r2SCAN+rVV10 predicts that AlB2-type YSi$_2$ (10$\bar{1}$1) on hexagonal WC (10$\bar{1}$1) has an interfacial work of separation of 3.41 J/m2, a smallest cross-interface atomic separation of 2.47 Å and a work function of YSi$_2$ minus that of WC of -0.0841 eV. r2SCAN+rVV10 predicts that F-43m CdSe(110) on Fm-3m CaO(100) has an interfacial work of separation of 0.418 J/m2, a smallest cross-interface atomic separation of 2.28 Å and a dipole-induced potential shift at the interface of 1.57 eV. r2SCAN+rVV10 predicts that cubic CaF$_2$ (111) on antifluorite Na$_2$O (111) has an interfacial work of separation of 0.739 J/m2, a smallest cross-interface atomic separation of 2.53 Å and a dipole-induced potential shift at the interface of 1.68 eV. r2SCAN+rVV10 predicts that orthorhombic Rb$_2$S$_5$ (001) on tetragonal CuInSe$_2$ (110) has an interfacial work of separation of 0.320 J/m2, a smallest cross-interface atomic separation of 2.63 Å and a dipole-induced potential shift at the interface of -1.09 eV. r2SCAN+rVV10 gives Fm-3m NaBr(100) on R-3m RbDyO2(10-11), fit 3 an interfacial work of separation of 0.296 J/m2, a smallest cross-interface atomic separation of 2.25 Å and a dipole-induced potential shift at the interface of 1.78 eV. r2SCAN+rVV10 gives monazite-type LaVO$_4$ (010) on tetragonal Si$_3$Ge (210) [diamond structure (310)] an interfacial work of separation of 0.973 J/m2, a smallest cross-interface atomic separation of 1.71 Å and a dipole-induced potential shift at the interface of -1.15 eV. r2SCAN+rVV10 predicts that Pa-3 MgSe2(110) on Fm-3m SrO(100) has an interfacial work of separation of 0.655 J/m2, a smallest cross-interface atomic separation of 1.86 Å and a dipole-induced potential shift at the interface of 1.97 eV. r2SCAN+rVV10 predicts that P6/mmm SrPd5(10-10) on P-3m1 La2O3(0001) (remark: this method failed a lab check: work of separation) has an interfacial work of separation of 1.17 J/m2. r2SCAN+rVV10 gives trigonal Ta$_2$C (10$\bar{1}$0) on anti-Ruddlesden–Popper Ca$_4$Bi$_2$O (001) (remark: this method failed a lab check: work of separation) an interfacial work of separation of 2.17 J/m2. r2SCAN+rVV10 gives NaCl-type TbTe (100) on γ′-Cu$_3$Al (001) an interfacial work of separation of 1.47 J/m2, a smallest cross-interface atomic separation of 2.58 Å and a work function of TbTe minus that of Cu$_3$Al of -1.41 eV. r2SCAN+rVV10 gives tetragonal InGaAs$_2$ (112) [zincblende (110)] on trigonal MgBr$_2$ (0001) an interfacial work of separation of 0.176 J/m2, a smallest cross-interface atomic separation of 3.61 Å and a dipole-induced potential shift at the interface of 0.125 eV. r2SCAN+rVV10 predicts that fcc Au (110) on trigonal PtS$_2$ (0001), coincidence cell 2 (remark: this method failed a lab check: work of separation) has an interfacial work of separation of 0.962 J/m2.